CaKI₃ (space group Cmcm) by r2SCAN+rVV10 → pressure derivative of the average refractive index (dn/dP) 33.51 10⁻³ per GPa, maximum stress-optic constant C 9.2 per TPa, maximum M_2 (longitudinal acoustic mode) 37.39 10⁻¹⁵ s³/kg, highest value of the Brillouin figure n⁷p²/(ρv) 352 10⁻⁹ m² s/kg
W2NiB2 (space group Immm) by r2SCAN → theoretical band gap 0.0 eV
Os₃Ge₇ (space group Im-3m) by PBEsol, at 300 K with vibrations → atomic volume at room temperature with phonon contributions (PBEsol) 16.56 A^3/atom
TlPt₅As (space group P4/mmm) by r2SCAN, from the optical spectrum → intraband plasma frequency 2.99 eV